Ni in Fm-3m, cubic, stretched along [111], otherwise unconstrained | DFT (PBEsol) (remark: past the first instability in PBEsol) | distance between the Ni-Ni neighbours that the load stretches most (at 30% tensile strain) 2.938 Å
Ni2Si in Pnma, orthorhombic, structure type Co2Si, b < a < c, shear plane (010), shear direction [001], all other σij = 0 | DFT (r2SCAN) | distance between the Ni-Ni neighbours that the load stretches most (at 17.5% shear strain) 3.234 Å | distance between the Ni-Ni neighbours that the load stretches most (at 21% shear strain) 3.374 Å | distance between the Ni-Ni neighbours that the load stretches most (at 24.5% shear strain) 3.497 Å